First-principles data

DD-r2SCAN predicts that a zinc antisite on the gallium site neighboring a gallium antisite on the zinc site in InGaZnO4 (P2/m) (cations ordered, energetically most favourable configuration at each charge) (remark: not checked against measurements) has a V_rel (q = +1, E_F = VBM) of 4.3 Å3 and a relaxation volume at charge +1, Fermi level at the bottom of the conduction band of 7.9 Å3.